Computed values

Q: What does MS2 give for AuInGeSe₄ (I-4) (remark: doubtful: it includes the strain energy of another functional's geometry)?
A: The heat of formation is -0.27 eV/atom.

Q: What does DFT-PBEsol give for ScZn₃AlO₆ (R3m)?
A: The heat of formation is -2.32 eV/atom.

Q: What does r2SCAN+SOC give for Au₄Ag₄Ge (I4/mmm) (remark: doubtful: it includes the strain energy of another functional's geometry)?
A: The heat of formation is 0.02 eV/atom.

Q: What does DFT-PBEsol give for YAsS (Pnma)?
A: The heat of formation is -1.67 eV/atom.

Task: estimate the PET-OMat-S (machine-learned potential) result for Fe5Zn4Si (P4/mmm).
Answer: heat of formation -0.06 eV/atom

Task: estimate the r2SCAN+rVV10 result for Ti₂Ni₇ (Fmmm).
Answer: heat of formation -0.30 eV/atom

Q: What does PET-OMat-S (machine-learned potential) give for FePt2Pd (Pmmm)?
A: The heat of formation is -0.17 eV/atom.

Task: estimate the r2SCAN+D3(BJ) result for Zr₂SnS₂Se₄ (P3m1).
Answer: heat of formation -1.29 eV/atom

Q: What does DFT (LDA) give for TaMo₂O₈ (C2/m) (remark: doubtful: it includes the strain energy of another functional's geometry)?
A: The heat of formation is -2.53 eV/atom.

Task: estimate the DFT (LDA) result for MgHgS₂ (P3m1).
Answer: heat of formation -0.95 eV/atom

Q: What does r2SCAN+D3(BJ) give for MgAg₂HfSe₄ (I-4)?
A: The heat of formation is -0.87 eV/atom.

Task: estimate the SevenNet-0 (machine-learned potential) result for BaIr₂Ga₅ (Immm).
Answer: heat of formation -0.49 eV/atom

Task: estimate the DFT-PBEsol result for Mn₂NiZnC (P4/mmm).
Answer: heat of formation -0.07 eV/atom

Task: estimate the DFT-r2SCAN result for CsCl-type CoFe.
Answer: heat of formation -0.23 eV/atom

Task: estimate the DFT-r2SCAN result for KLaIn2Cl6 (R3).
Answer: heat of formation -1.90 eV/atom

Task: estimate the DFT (LDA) result for Pb₃Sn₂S₂Te₃ (R3m).
Answer: heat of formation -0.46 eV/atom

Task: estimate the DFT-PBEsol result for HfPtCuIn (F-43m).
Answer: heat of formation -0.58 eV/atom

Q: What does HSE06+D3(BJ) give for NbSSe (P3m1) (remark: doubtful: it includes the strain energy of another functional's geometry)?
A: The heat of formation is -1.09 eV/atom.

Task: estimate the DFT-PBEsol result for Mn₂AlAu (P4/mmm).
Answer: heat of formation -0.12 eV/atom

Task: estimate the rev-vdW-DF2 result for V₂CrS₄Se₂ (P3m1).
Answer: heat of formation -0.85 eV/atom

Task: estimate the PBEsol+D3(BJ) result for TeAsI (P3m1).
Answer: heat of formation -0.33 eV/atom

Q: What does DFT-r2SCAN give for MoIr (Pnma)?
A: The heat of formation is -0.31 eV/atom.

Q: What does DFT (LDA) give for MgZn₂O₃ (P-3m1) (remark: doubtful: it includes the strain energy of another functional's geometry)?
A: The heat of formation is -2.07 eV/atom.

Q: What does DFT (LDA) give for La₅Ga₂Sn (I4/mcm) (remark: doubtful: it includes the strain energy of another functional's geometry)?
A: The heat of formation is -0.53 eV/atom.

Task: estimate the DFT-r2SCAN result for In₄CaBi₂ (C2/m) (remark: doubtful: it includes the strain energy of another functional's geometry).
Answer: heat of formation -0.18 eV/atom

Task: estimate the PET-OMat-S (machine-learned potential) result for Co₇Al (Fm-3m).
Answer: heat of formation -0.07 eV/atom

Q: What does PET-MAD-S 1.6 (machine-learned potential) give for YHfSb (P4/nmm)?
A: The heat of formation is -0.87 eV/atom.

Q: What does DFT-r2SCAN give for BeHgZn3S5 (Imm2)?
A: The heat of formation is -0.83 eV/atom.

Task: estimate the DFT-r2SCAN result for Co₂Ir₃Al₄ (Pmmm) (remark: doubtful: it includes the strain energy of another functional's geometry).
Answer: heat of formation -0.41 eV/atom

Q: What does DFT-HSE06 give for cubic perovskite BaNbO₃ (remark: doubtful: it includes the strain energy of another functional's geometry)?
A: The heat of formation is -2.96 eV/atom.

Q: What does DFT-PBEsol give for PdCo₂PtSn₂ (P3m1)?
A: The heat of formation is -0.13 eV/atom.

Task: estimate the PET-MAD-S 1.6 (machine-learned potential) result for TiAgAl₃ (P3m1).
Answer: heat of formation -0.05 eV/atom